Computed values

Q: What does BEEF-vdW on rescaled rev-vdW-DF2 geometries give for the As_Si defect in the terminating Si plane of the C54 TiSi2(111) surface (axes chosen so that a < b < c) (remark: the same calculation in rev-vdW-DF2 missed its lab check on pure metals; the clean surface is partly reconstructed)?
A: The energy change on replacing one silicon atom with arsenic drawn from gaseous AsH3 less 3/2 H2, the removed atom going to solid silicon is -1.34 eV and the ΔE_seg (this site minus the equivalent site at 4.4 Å depth) is -0.86 eV.

Task: estimate the CCSD(T)//ωB97X-D3(BJ) result for the gas-phase electron-impact dissociative ionization e + HfOI → HfI⁺ + O + 2e (remark: not checked against measurements).
Answer: thermochemical threshold at 0 K 14.49 eV

Task: estimate the scalar-relativistic LDA result for the isolated neutral Se–Tl diatomic system (lowest electronic state found, relative to the separated-atom limit) (remark: not checked against measurements; lacks spin-orbit coupling, which matters here).
Answer: pair potential V(r) at r = 1.1 Å 143.1 eV, pair potential V(r) at r = 1.2 Å 90.37 eV, pair potential V(r) at r = 1.3 Å 57.28 eV, pair potential V(r) at r = 1.4 Å 36.03 eV, pair potential V(r) at r = 1.5 Å 22.12 eV and pair potential V(r) at r = 1.6 Å 12.93 eV

Task: estimate the r2SCAN with HSE06 band edges result for a Si-for-O substitution (SiO) in ferroelectric orthorhombic zirconium dioxide (Wyckoff 4a site, coordinated by 3 Zr and 1 O, mean neighbour distance 2.23 Å).
Answer: zero-phonon line for hole capture in charge state +2 3.16 eV, Franck-Condon shift dFC for capture of a hole by a center of charge +2 1.08 eV, average phonon energy ⟨ħω⟩ for hole trapping at a defect of charge +2 58 meV, lower bound on the HR factor for hole capture at charge +2 18.5, classical activation energy for non-radiative capture of a hole by the defect with charge +2 1.00 eV and 300 K emission peak width (FWHM) for capture of a VBM hole by the +2 charge state 0.66 eV

Task: estimate the LAK on r2SCAN geometries result for a Zn atom (bonded to 5 O; to 4 O without the defect; 3.74 Å from the defect) at an O vacancy (charge +2; the missing O was bonded to 3 In and 1 Zn; nearest metals In at 2.2 Å, In at 2.4 Å, Zn at 2.5 Å, In at 2.5 Å and Zn at 3.1 Å) in a-InGaZnO4 (remark: such values missed their lab check; a learned potential made the glass).
Answer: ⁶⁷Zn NQCC (C_Q) 15.1 MHz

Q: What does DFT (r2SCAN) give for interstitial Na in amorphous CaMgSi2O6 (q = +1, average of the lowest-energy sites of the cells) (remark: this method missed its lab check; a learned potential made the glass)?
A: The first-neighbour distance of the Na atom is 2.24 Å.

Q: What does rev-vdW-DF2 with HSE06 band edges give for Cr in an interstitial position (Cr_{i}) in wurtzite cadmium selenide [P63mc, #186] (atoms exchanged with reservoirs of the pure elements) (remark: a lower state may be missing; not checked against measurements)?
A: The midgap formation energy is 1.44 eV and the lowest-formation-energy charge state at midgap is 2 e.

Q: What does rev-vdW-DF2 give for the decomposition of a surface-bound C6 chain to 2 CCC adsorbates on the (10-15) surface of ruthenium (chain-C6: a chain of bare carbon atoms) (remark: not checked against measurements)?
A: The reaction energy relative to isolated adsorbed species, without coadsorbate interactions is 0.04 eV.

Q: What does ωB97X-D3(BJ) give for gaseous IrOBr⁺ (doublet, cation of: bromooxoiridium)?
A: The harmonic frequency 1 of 3 (lowest to highest) is 110 cm⁻¹, the harmonic frequency 2 of 3 (lowest to highest) is 339 cm⁻¹ and the harmonic frequency 3 of 3 (lowest to highest) is 1103 cm⁻¹.

Task: estimate the DFT (r2SCAN) result for an N atom (bonded to 1 N at 1.37 Å and 3 Ti at 2.06 to 2.08 Å; bonded to the added N; in the electrode's outer plane) at interstitial N (0.7 Å outside the electrode's outer plane) in a stack of metal-insulator-metal stack of monoclinic (010) ZrO2 with (001) TiN electrodes and an additional oxygen dose of 5.5 × 10¹⁴ atoms/cm² (remark: one small model of the interface; includes a wider rearrangement of the stack).
Answer: N Bader charge (ground state) -1.00 e

Task: estimate the transition-state theory on r2SCAN+rVV10 result for the reaction MoO2Cl2 → MoO2Cl* + Cl* at a full inhibitor layer of 1,3-dimethylimidazol-2-ylidene (bound by IMe → C5H7N2* + ½ H2; 2.6 per nm²) on bare Mo(110) (1.54 nm² cell, gas at 10 Pa) (remark: not checked against measurements; an unconfirmed saddle; the inhibitors move aside, over an unknown barrier; with estimated vibrations).
Answer: log10 of the net rate per site in s⁻¹ at 250 °C, ignoring competing reactions 4.2, log10 of the net rate per site in s⁻¹ at 400 °C, ignoring competing reactions 4.2 and log10 of the net rate per site in s⁻¹ at 550 °C, ignoring competing reactions 4.1

Task: estimate the r2SCAN+rVV10 result for HfCl4 adsorbed on fluorinated α-Al2O3(1-102) with 8.2 terminal F and 8.2 bridging F per nm² (intact molecule, surface coverage 0.82 nm^-2) (remark: partly dissociated, with a bond stretched by over 18%; the surface is metastable, as it has a lower form; at best metastable, as a reacted form is lower in r2SCAN+rVV10; a bond of the surface opens).
Answer: shortest Hf(adsorbate)-F(surface) bond length 2.19 Å, shortest Cl(adsorbate)-Al(surface) bond length 2.15 Å and largest Δd(Hf-Cl) on adsorption 0.529 Å

Q: What does PBE0-D3(BJ) give for the gas-phase reaction Zr(SH)4 → Zr(SH)3 + SH?
A: The d_reactant(Zr-S), leaving ligand is 2.423 Å, the overall Wiberg-Mayer bond order between the leaving ligand and the rest of the complex is 1.10, the k_rel (relaxed force constant) of the bond undergoing dissociation is 191 N/m, the net Bader charge on the leaving group in the reactant is -0.54 e and the unrelaxed electronic dissociation energy is 399 kJ/mol.

Task: estimate the HSE06 on r2SCAN geometries result for interstitial H at the Si core of the Frank partial of vacancy type in SiC [P63mc] (4H polytype, Burgers vector 1/4[0001], line along ⟨11-20⟩, fault plane (0001), lowest core structure found, one defect per 12.3 Å of line) (remark: the same calculation in r2SCAN missed its lab check in Si).
Answer: Eb to the dislocation (q = +1, Eb > 0 attractive) 1.75 eV and Eb to the dislocation (q = -1, Eb > 0 attractive) 1.81 eV

Task: estimate the CCSD(T)//ωB97X-D3(BJ) result for the gas-phase dissociation InH(OiPr) → InH + OiPr (remark: not checked against measurements).
Answer: bond dissociation energy at 0 K 1.94 eV

Q: What does r2SCAN ΔSCF on r2SCAN+rVV10 geometries give for an O atom (in C2H7HfO3Zn; bonded to Zn and Hf; accepting an H bond from O) of the adsorbed product of the step Hf-O-H* + ZnEt2 → Hf-O-ZnEt* + C2H6 (earlier: HfCl4 binds at O-H and loses Cl as HCl, then H2O replaces the grafted group's Cl with OH, releasing HCl (three times)) on (101) face of alpha-cristobalite SiO2 carrying 4.9 hydroxyls per square nanometre as single silanols (coverage 0.61 × 10¹⁴ cm⁻²) (remark: not checked against measurements; the product may have lower forms)?
A: The XPS chemical shift of O 1s vs. O bonded to 2 H in H2O(g) is -3.96 eV, the initial-state component of the O 1s binding energy shift with respect to O coordinated by 2 H atoms in gaseous H2O is -0.39 eV and the final-state contribution to the O 1s core-level shift relative to O bonded to 2 H in gas-phase H2O is -3.57 eV.

Task: estimate the r2SCAN with half a core hole result for an O atom (neighbours In at 2.06 Å (which has 5 O), In at 2.15 Å (6 O), In at 2.17 Å (5 O)) in amorphous In2O3 (defect-free, quenched sample 4, 1 eV broadening, energy scale calibrated to ZnO's measured peak) (remark: not checked against measurements; a learned potential made the glass).
Answer: O K-edge absorption cross section at the 1st of 3 peaks 0.80 Mb, O K-edge absorption cross section at the 2nd of 3 peaks 0.91 Mb and photoabsorption cross-section σ at the 3rd of 3 O K-edge peaks 0.57 Mb

Q: What does scalar-relativistic Hartree-Fock give for the isolated neutral Pd–Ag diatomic system (lowest electronic state found, relative to the separated-atom limit) (remark: not checked against measurements)?
A: The pair potential V(r) at r = 0.35 Å is 8501.8 eV, the pair potential V(r) at r = 0.4 Å is 5834.1 eV, the pair potential V(r) at r = 0.45 Å is 4181.9 eV, the pair potential V(r) at r = 0.5 Å is 3098.9 eV, the pair potential V(r) at r = 0.6 Å is 1771.4 eV and the pair potential V(r) at r = 0.7 Å is 1013.0 eV.

Task: estimate the PBEsol on r2SCAN geometries result for the extrinsic stacking fault on (111) in ZnTe [F-43m] (remark: not checked against measurements).
Answer: fault energy per unit area 21.0 mJ/m²

Task: estimate the transition-state theory on r2SCAN+rVV10 (no better than guessing on published processes) result for the initial uptake of MoCl5 with no inhibitor on Mo(110) (bare) vs. AlN(0001) (top Al atoms: 75% NH2, 25% NH3) (P_prec = 10 Pa) (remark: this method missed its lab check on sticking probabilities; first steps on ideal surfaces, not a film's selectivity; this approach missed its lab check on selectivity; uptake on AlN may be too low; uptake on Mo(110) may be too high).
Answer: log10 of the Mo(110)/AlN uptake rate ratio at 250 °C 3.2, log10 of the Mo(110)/AlN uptake rate ratio at 400 °C 3.6 and log10 of the Mo(110)/AlN uptake rate ratio at 550 °C 3.8

Task: estimate the r2SCAN+rVV10 result for a 180° domain wall of (010) orientation in Hf0.5Zr0.5O2 in its polar orthorhombic Pca2_1 structure (with the tetragonal pattern kept and the polar layers shifted by half a cell, cations ordered in planes that alternate along c, at -2% biaxial strain across the polar axis) (remark: not checked against measurements).
Answer: domain wall formation energy per unit area 382.7 mJ/m², energy barrier for collective wall migration by one step (O remains in its cation tetrahedron) 77.4 mJ/m², critical field for rigid domain-wall motion at 0 K with oxygen remaining in its cation tetrahedron 4.0 MV/cm, difference in polarization between the two sides of the wall, O staying in its cation tetrahedron 120.7 μC cm⁻² and domain-wall expansion (wall-normal) 9 pm

Q: What does rev-vdW-DF2 give for Al(CH3)3* → Al(CH3)2* + CH3* on Rh(111) with 3.0 CH3/nm² preadsorbed (periodic surface cell of 1.01 square nanometres) (remark: this method missed its lab check on clean surfaces' barriers; the layer rearranges into a higher form than its reference, and a lower one may exist; the search may have missed a lower arrangement of the layer; only an estimate, as no saddle converged)?
A: The activation energy from the adsorbed reactant is 0.16 eV, the energy of the activated complex relative to the reactant in the gas phase is -1.94 eV and the ΔEa,app (covered − clean), with gas-phase reference states is 0.28 eV.

Task: estimate the r2SCAN+rVV10 on rescaled rev-vdW-DF2 geometries result for the W(100) slab with a single Zn-for-W substitution at 3.1 Å depth (remark: the same calculation in rev-vdW-DF2 missed its lab check on pure metals).
Answer: E_sub (Zn replacing W, solid Zn and W as references) 1.16 eV and ΔE_seg (this site minus the equivalent site at 4.6 Å depth) -0.30 eV

Task: estimate the HISS result for an O vacancy near the interface of amorphous HfO2 on amorphous In3GaZn2O8 (1.2 Å into the amorphous In3GaZn2O8 from interface 1, total charge +1, reaction: H in the O vacancy → the vacancy + H on a nearby anion) (remark: one path at one site in one model; not checked against measurements).
Answer: forward activation energy 1.08 eV

Task: estimate the harmonic transition-state theory on r2SCAN+rVV10//rev-vdW-DF2 result for the dissociation of SiH2OCH(CH2N(CH3)2)(CH3)* into dmap* and SiH2* on the Cu(111) surface (dmap: 1-dimethylamino-2-propoxide) (remark: the same calculation in rev-vdW-DF2 missed its lab check on barriers).
Answer: lg(k_fwd/s⁻¹) at 200 °C 2.1, lg(k_fwd/s⁻¹) at 300 °C 3.9, lg(k_fwd/s⁻¹) at 400 °C 5.2 and base-10 logarithm of the per-site reverse rate constant in s⁻¹ at 300 °C and unit coverages 7.7

Task: estimate the hybrid DFT (HSE06) result for Cr on Hf's site in monoclinic HfO2 [P21/c] (charge +2, spin 1, about C1 symmetry, nucleus: O with 1 Cr at 1.65 Å and 2 Hf at 2.30 to 2.81 Å, 1.65 Å from the atom with the most spin) (remark: a lower, rearranged state exists).
Answer: oxygen-17 hyperfine interaction tensor eigenvalue closest to zero -1.15 MHz, ¹⁷O principal hyperfine coupling constant (middle by magnitude) -11.9 MHz, largest-magnitude principal value of the ¹⁷O hyperfine tensor 13.6 MHz and core contribution to the ¹⁷O Fermi contact term -7.96 MHz

Q: What does ωB97M-V//ωB97X-D3(BJ) give for gaseous HfBr2 (name: hafnium dibromide) (remark: spin-contaminated)?
A: The Hf 6s component of the MO emptied upon vertical ionization is 54 %, the Hf 5d component of the MO emptied upon vertical ionization is 42 %, the fraction of the orbital vacated by vertical ionization not spanned by the occupied free-atom shells is 5 % and the RMS radius of the vertically ionized orbital is 1.7 Å.

Task: estimate the HSE06-D3(BJ)//r2SCAN+rVV10 result for the reaction Ni* + NH3(g) → Ni(NH3)* at the added Ni atom (originally bonded to 4 Cl) on NiCl2(10-14) with one added NiCl2 unit (1.44 nm² cell) (remark: not checked against measurements).
Answer: reaction energy ΔE for taking up the ligand -1.69 eV

Task: estimate the r2SCAN+rVV10 with PBEsol's Born charges and ε∞ result for a rutile TiO2 supercell (8 formula units) with 1 Zr substituting for Ti ((110) film at -2% biaxial strain, space group Imm2, the ideal rutile cell's axes a ≤ b, single domain at 0 K and fixed strain) (remark: this method missed its lab check; for one orientation of the dopants; the field probably drives it into or near another form; undoped rutile TiO2 comes out much too soft).
Answer: out-of-plane dielectric constant between fields of ±1 MV/cm 236, induced polarization along the film normal at E = 1 MV/cm (stiffer bias polarity) 18.53 μC cm⁻² and ESD (1 MV/cm, field normal to film, stiffer sense) 10.15 J/cm³

Task: estimate the PBE0-D3(BJ)/SMD//B3LYP-D4 result for the aqueous cleavage of the Si-O bond of Si(OSiH3)2(CH3)-OSiH3 (a cluster model of a low-k organosilicate) by H2F3⁻ (3 further explicit waters, etchant at 1 mol/L, associative path) (remark: this method missed its lab check).
Answer: free energy of the pre-reaction complex with respect to the isolated reactants at 25 °C 34.7 kJ/mol, free energy of the Si–F bond-forming transition state TS1 relative to the isolated reactants at 25 °C 76.1 kJ/mol, G_rel of the intermediate (adduct, 25 °C, separated reactants as reference) 67.4 kJ/mol and product-complex free energy at 25 °C, referenced to the free reactants 31.9 kJ/mol

Task: estimate the DFT (PBEsol) result for S_Al substitutional defect at the coincidence-site interface of Al3Sc(111) and TiN(111), the latter Ti-terminated (interfacial solute density of one atom per 0.87 nm², 1:4 surface cells in coincidence at 0°, TiN side strained by -3.4% and -3.4%) (remark: the same calculation in r2SCAN missed its lab check; an idealized interface, with no sites tried inside the TiN; the conductor would break within itself first).
Answer: solute-induced change in the work of separation per solute atom in the Rice-Wang model, solute on the Al3Sc side after fracture (negative = embrittling) -0.81 eV

Q: What does HSE06 on r2SCAN geometries give for an O atom (bonded to 4 Ga at 1.91 to 2.13 Å) in a-GaZnO (Ga:Zn = 5:1) (melt-quench model no. 1, without defects) (remark: such values missed their lab check; a learned potential made the glass)?
A: The oxygen-17 quadrupolar coupling C_Q is 1.74 MHz.